Simulation summary

GaAl5SbAs5 [Pmm2], +4.5% shear strain between [100] and [010] / rMS-RPBEl / mh* (harmonic average over directions) 0.249 m_0 / strain energy Es 4.577 meV/atom / shear stress τ 1.306 GPa
SnTeS4 [P-1], -0.5% biaxial strain in the (100) plane / revM11 / calculated smallest direct gap 5.978 eV